Simulation summary

With transition-state theory on rev-vdW-DF2//r2SCAN+rVV10, we obtain for GaCl3 adsorbed on a full inhibitor layer of (dimethylamino)trimethylsilane (bound by SiMe3(NMe2) + H* → SiC3H9* + C2H7N; 2.8 per nm²), less one molecule per cell, on amorphous SiO2 with 4.1 OH per nm² (1.45 nm² cell, gas at 10 Pa) (remark: not checked against measurements; one patch of a glass that a learned potential made; the slab has a lower form; with estimated vibrations) a log10 of the equilibrium fractional coverage by the intact molecule, ignoring reactions (250 °C) of -5.1. Calculations on tricarbonyl(trimethylenemethane)ruthenium adsorbed on a full inhibitor layer of diethyl disulfide (bound by Et2S2 → 2 C2H5S*; 2.8 per nm²) on bare TiN(100) (1.78 nm² cell, gas at 10 Pa) with transition-state theory on r2SCAN+rVV10 (remark: not checked against measurements; its electronic state is in doubt; with estimated vibrations) yield a log10 of the equilibrium fractional coverage by the intact molecule, ignoring reactions (250 °C) of -9.8. With transition-state theory on rev-vdW-DF2//r2SCAN+rVV10, we obtain for tetrakis(dimethylamido)hafnium adsorbed on a full inhibitor layer of butanethiol (bound by BuSH → C4H9S* + ½ H2; 5.3 per nm²) on 0.50 ML O/W(110) in the (2×1) phase (3-fold hollow sites) (1.70 nm² supercell, gas pressure 10 Pa) (remark: not checked against measurements; with estimated vibrations) a log10 of the equilibrium fractional coverage by the intact molecule, ignoring reactions (250 °C) of -11.2. Calculations on tetrakis(dimethylamido)hafnium adsorbed on a full inhibitor layer of (dimethylamino)dimethyl(octyl)silane (bound by SiMe2(nOct)(NMe2) → SiC12H28N* + ½ H2; 1.9 per nm²), less one molecule per cell, on bare Ru(0001) (1.57 nm² cell, gas at 10 Pa) with transition-state theory on r2SCAN+rVV10 (remark: not checked against measurements; a better pose may have been missed; the reference layer relaxed to a lower form; with estimated vibrations) yield a log10 of the equilibrium fractional coverage by the intact molecule, ignoring reactions (250 °C) of -4.2. Calculations on HfCl4 adsorbed on a full inhibitor layer of dichlorodimethylsilane (bound by SiMe2Cl2 + H* → SiC2H6Cl* + HCl; 3.3 per nm²) on non-crystalline HfO2 with 6.7 surface OH groups per square nanometer (1.19 nm² supercell, gas pressure 10 Pa) with transition-state theory on rev-vdW-DF2//r2SCAN+rVV10 (remark: not checked against measurements; one patch of a glass that a learned potential made; with estimated vibrations) yield a log10 of the equilibrium fractional coverage by the intact molecule, ignoring reactions (250 °C) of -8.8. With transition-state theory on ωB97M-V//r2SCAN+rVV10, we obtain for HfCl4 adsorbed on a full inhibitor layer of aniline (bound by aniline → C6H6N* + H*; 2.7 per nm²) on bare amorphous Al2O3 (1.11 nm² cell, gas at 10 Pa) (remark: not checked against measurements; one patch of a glass that a learned potential made; with estimated vibrations) a log10 of the equilibrium fractional coverage by the intact molecule, ignoring reactions (250 °C) of -0.8. Calculations on tricarbonyl(trimethylenemethane)ruthenium adsorbed on a full inhibitor layer of aniline (bound by aniline → C6H6N* + ½ H2; 3.9 per nm²) on Cu(100) (clean surface) (1.01 nm² supercell, gas pressure 10 Pa) with transition-state theory on rev-vdW-DF2//r2SCAN+rVV10 (remark: not checked against measurements; with estimated vibrations) yield a log10 of the equilibrium fractional coverage by the intact molecule, ignoring reactions (250 °C) of -9.5. Calculations on tricarbonyl(trimethylenemethane)ruthenium adsorbed on Si(110) surface with each topmost Si atom capped by one hydrogen atom (1.25 nm² supercell, gas pressure 10 Pa) with transition-state theory on HSE06-D3(BJ)//r2SCAN+rVV10 (remark: not checked against measurements) yield a log10 of the equilibrium fractional coverage by the intact molecule, ignoring reactions (250 °C) of -9.3.